{"compound": "TiNbVW", "space_group": "No. 216", "method": "r2SCAN meta-GGA", "nearest neighbours (Nb–W) [Å]": 2.76, "nearest neighbours (Ti–Nb) [Å]": 2.76, "nearest neighbours (Ti–V) [Å]": 2.76}
{"compound": "Pa6UN12", "space_group": "No. 148", "method": "r2SCAN meta-GGA", "nearest neighbours (U–N) [Å]": 2.17, "nearest neighbours (Pa–N) [Å]": 2.24}